Computed values

* Ru(0001), with a quarter layer of O in hcp hollows (2×2), C atom (bonded to F and 2 C, and to Ru of the surface; one of 2 alike) of intact adsorbed hexafluorobutadiene, coverage 0.99 per nm²: r2SCAN+rVV10 (remark: at best metastable, as a reacted form is lower; a bond of the surface opens) C-F bond distance 1.37 Å, shortest C–C bond length 1.43 Å, longest C–C bond 1.55 Å, adsorbate–substrate bond distance d(C–Ru) 2.15 Å, height above the topmost non-hydrogen atom of the adsorbate-free surface 1.0 Å
* a free-standing (001) film of 4 cation layers cut from α-PbO2-type (Pbcn) TiO2, indexed on a 4.5 × 5.5 × 4.9 Å cell, bare: PBEsol on r2SCAN+rVV10 geometries (remark: not checked against measurements) specific surface energy (mean of both faces) 1.17 J m⁻², vacuum-level difference ΔE_vac between the two sides (absolute value) 0.00 eV
* the aqueous cleavage of the Ge-Ge bond of Ge(GeH3)3-GeH3 (a cluster model of germanium) by OH⁻, 3 further explicit waters, etchant at 1 mol/L, direct path with no adduct: ωB97M-V/C-PCM//B3LYP-D4 (remark: this method missed its lab check; ωB97M-V's barriers for Ge and SiGe are far above those from measured etch rates) activation free energy at 25 °C (largest rise from the reactants or any earlier minimum) 115.1 kJ mol⁻¹, log10 of the Eyring rate constant per bond (s⁻¹) at 25 °C and 1 M etchant -7.4
* gas-phase dissociative electron attachment e⁻ + SnH2(NCMe) → SnH(NCMe)⁻ (as loosely held pieces) + H, NCMe: acetonitrile: r2SCAN-D4//ωB97X-D3(BJ) (remark: not checked against measurements) reaction threshold energy from thermochemistry at 0 K 1.44 eV
* Ta impurity in the Σ5 (001) twist GB of fcc Rh, one impurity atom per 0.72 nm²: RPBE (remark: the same calculation in r2SCAN missed its lab check) ΔE_seg for the most stable segregation site, bulk Rh substitutional reference (negative = attractive) -0.17 eV
* abstraction reaction Al(CH3)3 + CH3 → Al(CH2)(CH3)2 + CH4 in the gas phase: ωB97M-V//ωB97X-D3(BJ) heat of reaction ΔH at 298 K -28.1 kJ mol⁻¹, Gibbs free energy of the products relative to the reactants at 100 °C and 1 bar -28.2 kJ mol⁻¹, Gibbs free energy of the products relative to the reactants at 200 °C and 1 bar -28.4 kJ mol⁻¹, Gibbs free energy of the products relative to the reactants at 300 °C and 1 bar -28.6 kJ mol⁻¹, Gibbs free energy of the products relative to the reactants at 400 °C and 1 bar -28.8 kJ mol⁻¹
* gas-phase reaction MoCl5 + C6H5OH → Mo(OC6H5)Cl4 + HCl, second reactant: a molecular model of a phenolic hydroxyl; surface modeled: an oxidised carbon mask, or a resist: transition-state theory with Eckart tunneling on PBE0-D3(BJ)//ωB97X-D3(BJ) (remark: not checked against measurements) decadic logarithm of the reaction rate constant in cm³ per molecule per second at 100 °C in the high-pressure limit -16.6, decadic logarithm of the reaction rate constant in cm³ per molecule per second at 200 °C in the high-pressure limit -16.5, decadic logarithm of the reaction rate constant in cm³ per molecule per second at 300 °C in the high-pressure limit -16.3, decadic logarithm of the reaction rate constant in cm³ per molecule per second at 400 °C in the high-pressure limit -16.2
* bare RuAl (110) substrate, C atom (bonded to 3 H and Si; one of 2 alike) of intact adsorbed SiMe2(NMe2)2, areal coverage of 1.00 per square nanometer: r2SCAN ΔSCF on r2SCAN+rVV10 geometries (remark: not checked against measurements) initial-state part of the C 1s shift (relative to C bonded to 3 H and Si in gaseous SiMe2(NMe2)2, after adding the adsorbate-free surface's work function) 1.77 eV
* alpha-alumina [R-3c, #167], F–N complex (FO–NO), ground-state configuration in each charge state: DD-r2SCAN (remark: the supercell may bias an open shell's anisotropy; not checked against measurements) lowest principal value of the force dipole tensor at defect charge q = +1, Fermi level at the top of the valence band (positive when it dilates the crystal) -0.9 eV, middle eigenvalue of the elastic dipole tensor, charge state +1, EF at the valence band maximum (positive for lattice expansion) 7.0 eV, largest principal value of the elastic dipole tensor in charge state +1 with the Fermi level at the VBM (positive for lattice expansion) 13.1 eV
* a-In–Ga–Zn–O with cation ratio In:Ga:Zn = 2:1:2, O atom (bonded to 2 In and 1 Zn; to 3 In and 1 Zn without the defect; 3.86 Å from the defect) at an O vacancy holding one H (charge +1; as H on metal; the missing O was bonded to 1 In, 1 Ga and 2 Zn; nearest metals Zn at 2.0 Å, Zn at 2.0 Å, Ga at 2.2 Å, In at 2.9 Å and Zn at 3.1 Å): DFT (r2SCAN) (remark: such values missed their lab check; a learned potential made the glass; includes a lasting rearrangement of the glass) ¹⁷O quadrupolar coupling constant C_Q 4.81 MHz, quadrupolar asymmetry parameter ηQ 0.70
* Si(100)-(2×1), with one H on each dimer atom, etch step (*Si)2(*SiH)Si(OH) + HF(g) → (*Si)(*SiH)SiF(OH) + *SiH (HF breaking the Si-Si back bond), 1.18 nm² cell: HSE06-D3(BJ)//r2SCAN+rVV10 with a ωB97M-V cluster correction (remark: not checked against measurements) E_ads of the reactant (negative if bound) -0.49 eV, E_rxn (product minus isolated reactants) -0.82 eV
* reaction NiCl* → Ni* + Cl* on Al/Ni-terminated NiAl(110) precovered with 7.5 Al(CH3) per nm², slab cell with a surface area of 0.94 nm²: harmonic transition-state theory on rev-vdW-DF2 (remark: this method missed its lab check on clean surfaces' barriers; the layer rearranges into a higher form than its reference, and a lower one may exist; an adsorbed state may be short-lived; the barrier may be too high, as the path starts above the reactants' lowest state; may be too fast, as any rise to the separated fragments isn't counted; a reactant or product has no intact minimum) decadic logarithm of the forward rate coefficient in s⁻¹ at 200 °C 4.2, decadic logarithm of the forward rate coefficient in s⁻¹ at 300 °C 5.7, decadic logarithm of the forward rate coefficient in s⁻¹ at 400 °C 6.7
* an isolated pair of neutral Mg and Mn atoms, lowest electronic state found, head-on collision, by centre-of-mass energy: scalar-relativistic PBE0 (remark: not checked against measurements) minimum internuclear distance at a collision energy of 1000 eV 0.4243 Å, minimum internuclear distance at a collision energy of 3000 eV 0.277 Å
* gas-phase dissociative electron attachment e⁻ + InMe2(SiMe3) → InMe2⁻ + SiMe3: B2GP-PLYP-D3(BJ)//ωB97X-D3(BJ) (remark: not checked against measurements) reaction threshold energy from thermochemistry at 0 K 1.42 eV
* Si–O cleavage by HF at SiF2-O in the SiF2O(SiH2O) ring (strained-SiO2 cluster model, aqueous), 3 additional explicit water molecules, 1 M etchant, associative mechanism: DLPNO-CCSD(T)/CBS//B3LYP-D4 plus ωB97M-V/SMD solvation (remark: this method missed its lab check; no saddle was found, so a constrained structure stands in for it) free energy of TS1 with respect to the isolated reactants at 25 °C (Si–O formation with 2 H transfers) 34.6 kJ mol⁻¹
* thermal ALD of Ir on Ir(211) from Ir(cod)Cp, then N2H4, doses: 10 Pa for 2 s then 100 Pa for 10 s, with 5 s purges, cod: 1,5-cyclooctadiene: a mean-field microkinetic model on optB88-vdW//rev-vdW-DF2 (worse than guessing on published processes) (remark: this model missed its lab check; every site acts as a step edge in the model; the model has no sink for the precursor's carbon, so any that stays limits growth; self-limited growth) net Ir growth per cycle at 400 °C 1.5 atoms/nm²
* Nb(CH3)2(a) + H(a) → Nb(CH3)(a) + CH4(a) on NbSi2(10-12) (Si-terminated): harmonic transition-state theory on rev-vdW-DF2 (remark: this method missed its lab check on barriers; the surface itself rearranges; the saddle is only one stage's, and another may be higher; the path may not begin at the reactant's pose; DFT didn't follow the whole path) log10 of the backward rate constant in site⁻¹ s⁻¹ at 300 °C and unit coverages 1.7
* 4H-silicon carbide [P63mc, #186], H–H complex (H(i)–H(i)), 4H polytype, q = -1, S = 1/2, ~C1: PBEsol on HSE06 geometries (remark: this charge is never the stable one) integrated spin density summed over all C sites 0.38 electrons, integrated spin density summed over all H sites 0.40 electrons, integrated spin density summed over all Si sites 0.22 electrons
* reaction Ti(N(CH3)2)2(C2H5)Cl* → Ti(N(CH3)2)2Cl* + C2H5* on Al-terminated γ-TiAl(110): r2SCAN+rVV10//rev-vdW-DF2 (remark: the same calculation in rev-vdW-DF2 missed its lab check; the energy of spin polarization is rev-vdW-DF2's; the slab's lower magnetic state isn't used) forward barrier Ea,fwd, referenced to the adsorbed reactant 0.73 eV
* a-In–Ga–Zn–O with cation ratio In:Ga:Zn = 2:1:1, In atom (bonded to 5 O; 3.66 Å from the defect) at interstitial H (charge +1; as a hydroxyl; nearest metals In at 2.6 Å, Ga at 2.6 Å, In at 2.7 Å, Ga at 2.8 Å and In at 2.8 Å): DFT (r2SCAN) (remark: such values missed their lab check, which had only other elements; a learned potential made the glass) ¹¹⁵In nuclear quadrupole coupling constant (C_Q) -128 MHz, quadrupolar asymmetry parameter ηQ 0.88
* Ti-doped t-HfO2 (P42/nmc, 6.25% Ti on cation sites), epitaxial constraint: polar phase (111), biaxial strain +3%, orientation of lowest energy for this phase, 1 SQS, Hf30Ti2O64: DFT (PBEsol) (remark: not checked against measurements; the tetragonal cell is distorted, and is tetragonal only on average) average high-frequency dielectric constant ε∞ 5.19
* cubic OsAl [Pm-3m, #221], C bound to the Al vacancy: PBEsol on rescaled r2SCAN geometries (remark: not checked against measurements; the lone vacancy reconstructs, with one Os atom moved from its own site to a site of Al) log10 of the vacancy-to-host-atom ratio at which half of the carbon is trapped at 100 °C -10.2, log10 of the vacancy-to-host-atom ratio at which half of the carbon is trapped at 400 °C -5.6, log10 of the vacancy-to-host-atom ratio at which half of the carbon is trapped at 800 °C -3.5
* O vacancy close to the interface between SiO2 and the underlying Si3N4, at a depth of 0.2 Å in amorphous Si3N4 from interface 1, 2-fold coordinated by Si: HISS (remark: one site in one model; shallow levels aren't counted; the carrier is trapped on other atoms nearby; the defect moves or rebonds away from this site) q(EF = E_VBM), a-Si3N4 2 e, stable charge state at the CBM of amorphous Si3N4 -1 e
* unsupported (100) thin film of fluorite-structured CeO2 (Fm-3m) with 3 cation layers, bare surfaces: r2SCAN+rVV10 (remark: not checked against measurements; the k-mesh can miss a band edge) Eea relative to the bulk conduction-band edge (mean of both sides) 5.29 eV